Simulation summary

Ge(100)-(2×1):H with one H per dimer atom, reaction Ge-H* + HfCl4 → Ge-Cl* + HfHCl3, 1.28 nm² slab cell, gas phase at 10 Pa by transition-state theory on optB88-vdW//r²SCAN+rVV10 (remark: r2SCAN+rVV10 missed its lab check on sticking probabilities) => Arrhenius activation energy of the reaction from the adsorbed state (250 °C) 1.09 eV, log10 of the rate constant of the reaction from the adsorbed state in s⁻¹ (250 °C) 1.7, log10 of the reverse rate constant in s⁻¹ (250 °C) 11.7, log10 of the reaction probability per collision (250 °C) -10.4
(2×1)-O/W(110) with 1/2 ML of O at 3-fold sites, MoCl5 adsorbed on a full inhibitor layer of aniline (bound by aniline → C6H6N* + ½ H2; 3.5 per nm²), less one molecule per cell,, cell footprint 1.70 nm² by rev-vdW-DF2//r²SCAN+rVV10 (remark: not checked against measurements) => molecular adsorption energy (negative if bound) -1.92 eV
clean TiN(100) surface, reaction [C2H5S2]* + Ru(tmm)(CO)3 → [C2H5S2]Ru(tmm)(CO)2* + CO (Ru(tmm)(CO)3 = tricarbonyl(trimethylenemethane)ruthenium) at a full inhibitor layer of 1,2-ethanedithiol (bound by ethanedithiol → C2H5S2* + ½ H2; 3.4 per nm²), less one molecule per cell,, 1.78 nm² slab cell, gas phase at 10 Pa by transition-state theory on rev-vdW-DF2//r²SCAN+rVV10 (remark: not checked against measurements; a higher saddle may lie on the way; an unconfirmed saddle; other bonds change too; the reference layer relaxed to a lower form; with estimated vibrations) => log10 of the net rate per site in s⁻¹, ignoring competing reactions (150 °C) -14.0, log10 of the net rate per site in s⁻¹, ignoring competing reactions (250 °C) -11.8, log10 of the net rate per site in s⁻¹, ignoring competing reactions (350 °C) -10.3
bare Ru(0001), bis(ethylcyclopentadienyl)ruthenium adsorbed on a full inhibitor layer of (tert-butyl)(dimethylamino)dimethylsilane (bound by SiMe2(tBu)(NMe2) → SiC8H20N* + ½ H2; 1.9 per nm²), 1.57 nm² cell by r²SCAN+rVV10 (remark: not checked against measurements) => molecular adsorption energy (negative if bound) -0.86 eV
w-CoO(0001) with a bridging OH density of 5.7 × 10¹⁴ cm⁻² (Co native oxide model), reaction HfCl4 → HfCl3* + Cl* at a full inhibitor layer of 3-hexyne (bound by hexyne + H* → C6H11*; 2.8 per nm²), cell footprint 1.40 nm² by HSE06-D3(BJ)//r²SCAN+rVV10 (remark: not checked against measurements; in the adsorbed product the ligand only bridges to the surface) => reaction energy (from the separated reactants to the adsorbed products) -0.67 eV
hydroxylated monoclinic ZrO2(-111), with 4.5 bridging OH per nm², carrying the product of O-H* + Ru(cymene)(chd) → O-Ru(cymene)(chd·H)*, reaction Ru(cymene)(chd·H)* + H2 → RuH(cymene)(chd·H)* + H* (with that H on an atom that held the fragment), cell footprint 1.33 nm² by optB88-vdW//r²SCAN+rVV10 (remark: not checked against measurements; a lower path may exist) => activation barrier (from the adsorbed state) 0.89 eV, transition-state energy (relative to the separated reactants) 0.77 eV
SiO2(101) (α-cristobalite, 4.9 surface Cl/nm²), reaction Mo(PhEt)2 → Mo(PhEt)* + PhEt (Mo(PhEt)2 = bis(ethylbenzene)molybdenum), 1.63 nm² slab cell, gas phase at 10 Pa by transition-state theory on optB88-vdW//r²SCAN+rVV10 (remark: r2SCAN+rVV10 missed its lab check on sticking probabilities; a higher saddle may lie on the way; a lower path may exist; an upper limit) => Arrhenius activation energy of the reaction from the adsorbed state (250 °C) 2.44 eV, log10 of the rate constant of the reaction from the adsorbed state in s⁻¹ (250 °C) -10.0, log10 of the reaction probability per collision (250 °C) -20.6
bare Cu(111), reaction [C3H2N2]H* + HfCl4 → [C3H2N2]HfCl3* + HCl at a full inhibitor layer of imidazole (bound by imidazole → C3H3N2* + ½ H2; 6.1 per nm²), 1.48 nm² cell, gas at 10 Pa by transition-state theory on optB88-vdW//r²SCAN+rVV10 (remark: not checked against measurements; with estimated vibrations) => Arrhenius activation energy of the reaction from the adsorbed state (250 °C) 2.18 eV, log10 of the rate constant of the reaction from the adsorbed state in s⁻¹ (250 °C) -8.3, log10 of the reaction probability per collision (250 °C) -20.3
uncovered cubic TaN(100) in a distorted form, reaction Ru(EtCp)(dmpd) → C14H19Ru* + H* (by C-H scission, on the surface's metal atoms; Ru(EtCp)(dmpd) = (2,4-dimethylpentadienyl)(ethylcyclopentadienyl)ruthenium), 1.54 nm² slab cell, gas phase at 10 Pa by transition-state theory on r²SCAN+rVV10 (remark: this method missed its lab check on sticking probabilities; a higher saddle may lie on the way; a structure isn't fully relaxed; assumes that the H is carried off; crowded by its periodic images; its electronic state is in doubt; other bonds change too; the adsorbed molecule has a nearly broken bond; the ideal slab's distortion is peculiar to this cell) => log10 of the net rate per site in s⁻¹, ignoring competing reactions (150 °C) -3.9, log10 of the net rate per site in s⁻¹, ignoring competing reactions (250 °C) -0.3, log10 of the net rate per site in s⁻¹, ignoring competing reactions (350 °C) 2.0, log10 of the net rate per site in s⁻¹, ignoring competing reactions (450 °C) 3.6
clean Mo(110), MoO2Cl2 adsorbed on a full inhibitor layer of CF3C2H4SH (bound by CF3C2H4SH → C3H4SF3* + ½ H2; 5.9 per nm²), cell footprint 1.54 nm² by r²SCAN+rVV10 (remark: not checked against measurements; it binds more strongly between the inhibitors) => molecular adsorption energy (negative if bound) -0.33 eV
amorphous HfO2 surface with an OH density of 6.7 nm⁻², reaction O-H* + SiMe2(nOct)(NMe2) → O-SiMe2(nOct)* + HNMe2 (SiMe2(nOct)(NMe2) = (dimethylamino)dimethyl(octyl)silane), 2.39 nm² slab cell, gas phase at 10 Pa by transition-state theory on HSE06-D3(BJ)//r²SCAN+rVV10 (remark: not checked against measurements; one patch of a glass that a learned potential made) => Arrhenius activation energy of desorption of the gaseous product (250 °C) 0.60 eV, log10 of the rate constant of desorption of the gaseous product in s⁻¹ (250 °C) 10.5
bare Si0.5Ge0.5(100), with buckled dimers (p(2×2)), reaction Si3H8 → SiH(SiH3)2* + H*, 1.22 nm² cell by HSE06-D3(BJ)//r²SCAN+rVV10 (remark: r2SCAN+rVV10 missed its lab check on barriers; a lower path may exist; one random arrangement of the alloy) => activation barrier (from the adsorbed state) 0.29 eV, transition-state energy (relative to the separated reactants) -0.72 eV
amorphous Al2O3 bearing 7.2 fluorine atoms per square nanometer, reaction Hf(NEtMe)4 → Hf(NEtMe)3* + NEtMe* (Hf(NEtMe)4 = tetrakis(ethylmethylamido)hafnium), cell footprint 2.22 nm² by HSE06-D3(BJ)//r²SCAN+rVV10 (remark: r2SCAN+rVV10 missed its lab check on barriers; one patch of a glass that a learned potential made; the slab has a lower form) => transition-state energy (relative to the separated reactants) -2.23 eV
clean Ta(110), MoCl5 adsorbed on a full inhibitor layer of aniline (bound by aniline → C6H6N* + ½ H2; 2.4 per nm²), cell footprint 1.23 nm² by transition-state theory on optB88-vdW//r²SCAN+rVV10 (remark: not checked against measurements; the adsorbed precursor is ionized, so this holds only at about one per cell; with estimated vibrations) => Arrhenius activation energy of molecular desorption (400 °C) 2.12 eV, log10 of the rate constant of molecular desorption in s⁻¹ (250 °C) -3.6, log10 of the rate constant of molecular desorption in s⁻¹ (400 °C) 1.0, log10 of the rate constant of molecular desorption in s⁻¹ (550 °C) 3.8
amorphous WO3 with 4.1 × 10¹⁴ OH/cm² (model of W native oxide), reaction Ru(tmm)(CO)3 → Ru(tmm)(CO)2* + CO (Ru(tmm)(CO)3 = tricarbonyl(trimethylenemethane)ruthenium) at a full inhibitor layer of 3-hexyne (bound by hexyne + H* → C6H11*; 2.7 per nm²), 1.46 nm² slab cell, gas phase at 10 Pa by transition-state theory on r²SCAN+rVV10 (remark: not checked against measurements; from a constrained structure, not a true saddle; one patch of a glass that a learned potential made; with estimated vibrations) => Arrhenius activation energy of the reaction from the adsorbed state (250 °C) 2.16 eV, log10 of the prefactor of the reaction from the adsorbed state in s⁻¹ (250 °C) 13.0, log10 of the rate constant of the reaction from the adsorbed state in s⁻¹ (250 °C) -7.8, log10 of the reverse rate constant in s⁻¹ (250 °C) 10.2, log10 of the reaction probability per collision (250 °C) -19.8
amorphous MoO3 surface bearing 4.1 OH groups per square nanometer, a model of the native oxide on Mo metal, reaction Hf(MeCp)2Me2 → Hf(MeCp)2Me* + Me* (Hf(MeCp)2Me2 = dimethylbis(methylcyclopentadienyl)hafnium), 1.46 nm² slab cell, gas phase at 10 Pa by transition-state theory on optB88-vdW//r²SCAN+rVV10 (remark: r2SCAN+rVV10 missed its lab check on sticking probabilities; an upper limit; from a constrained structure, not a true saddle; one patch of a glass that a learned potential made; the product can fall back, so it assumes a further step that takes 1 s; with estimated vibrations) => log10 of the net rate per site in s⁻¹, ignoring competing reactions (150 °C) 0.2, log10 of the net rate per site in s⁻¹, ignoring competing reactions (250 °C) -0.1, log10 of the net rate per site in s⁻¹, ignoring competing reactions (350 °C) -0.6, log10 of the net rate per site in s⁻¹, ignoring competing reactions (450 °C) -2.1
clean RuO2(110) surface, reaction HfCl4 → HfCl3* + Cl* at a full inhibitor layer of aniline (bound by aniline → C6H6N* + H*; 1.7 per nm²), 1.18 nm² slab cell, gas phase at 10 Pa by transition-state theory on optB88-vdW//r²SCAN+rVV10 (remark: not checked against measurements; an unconfirmed saddle; its electronic state is in doubt; r2SCAN+rVV10's magnetism here may be an artefact; the inhibitors move aside, over an unknown barrier; with estimated vibrations) => Arrhenius activation energy of the reaction from the adsorbed state (250 °C) 0.04 eV, log10 of the rate constant of the reaction from the adsorbed state in s⁻¹ (250 °C) 12.7, log10 of the reverse rate constant in s⁻¹ (250 °C) 11.1, log10 of the forward rate per site in s⁻¹, ignoring the reverse reaction (250 °C) 4.1